DFT results

Q: What does r2SCAN+rVV10 give for trigonal Cl6 Na1 Pb1 Y1 in P-31c?
A: The energy separation between the two highest valence bands is 0.42 eV.

Q: What does r²SCAN give for tetragonal Ca1 Mg9 Pt2 in I41/amd?
A: The Im ε_inter at ħω = 0.5 eV is 119, the Im ε_inter at ħω = 0.75 eV is 65, the Im ε_inter at ħω = 1 eV is 45, the Im ε_inter at ħω = 1.25 eV is 29, the Im ε_inter at ħω = 1.5 eV is 20 and the Im ε_inter at ħω = 2 eV is 12.

Q: What does r²SCAN give for tetragonal Na4 S5 U1 in I4/m?
A: The principal component of the electric field gradient at the sodium site is 0.79 ×10²¹ V/m², the (V_xx − V_yy)/V_zz at the Na site is 0.06, the unsigned quadrupole coupling constant (QCC) of Na is 1.99 MHz, the maximum sodium nuclear quadrupole resonance (NQR) frequency is 0.994 MHz, the principal component of the electric field gradient at the uranium site is 26.3 ×10²¹ V/m² and the (V_xx − V_yy)/V_zz at the U site is 0.00.

Q: What does r²SCAN give for rhombohedral Al1 Pd2 Sc4 Zn1 in R-3m?
A: The electron occupation of the 3p subshell per aluminum atom is 2.7 and the aluminum 3p band centre (filled states only, Fermi level at zero) is -2.29 eV.

Task: estimate the r²SCAN result for LaPdSn2 in P21/m.
Answer: elastic tensor component C44 40.9 GPa, elastic tensor component C55 33.6 GPa, elastic tensor component C66 35.8 GPa, elastic tensor component C15 -6.8 GPa, elastic tensor component C25 9.1 GPa and elastic tensor component C35 -2.7 GPa

Task: estimate the r²SCAN result for tetragonal Be1 Cd1 S2 in P-4m2.
Answer: mean Cd Bader volume 19.4 Å3, mean Be Bader volume 2.2 Å3 and mean S Bader volume 27.9 Å3

Task: estimate the r²SCAN result for tetragonal Cu1 Pt6 Sb1 in P4/mmm.
Answer: hyperbolic window width 0.00 eV and average imaginary part of the interband relative permittivity (800–2500 nm) 46

Q: What does r²SCAN give for tetragonal As1 Fe8 in I4/mmm?
A: The (ρλ)_max (worst transport axis) is 15.1 ×10⁻¹⁶ Ω m² and the current spin polarization is 36 %.

Task: estimate the r2SCAN+U result for trigonal Cl2 F6 K3 W1 in P-3m1.
Answer: electron density-of-states effective mass 39 m₀, 300 K effective density of conduction-band states N_C 6.2e+21 cm⁻³, splitting between the lowest CB and the next like-spin CB 0.00 eV, valence-band density-of-states effective mass 22 m₀, effective density of states in the valence band at 300 K 2.5e+21 cm⁻³ and separation of the two highest valence bands in the VBM spin channel 1.05 eV

Task: estimate the HSE06 result for orthorhombic P1 Sb3 Y4 in Cmmm.
Answer: theoretical bandgap 0.00 eV

Task: estimate the r²SCAN result for rhombohedral Ag1 B2 Cs1 F8 in R-3.
Answer: theoretical smallest direct gap 4.45 eV

Task: estimate the r²SCAN result for tetragonal B4 Ir4 Mg1 in P42/n.
Answer: elastic tensor component C11 255 GPa, elastic tensor component C12 187 GPa, elastic tensor component C13 213 GPa, elastic tensor component C33 409 GPa, elastic tensor component C44 69.3 GPa and elastic tensor component C66 109 GPa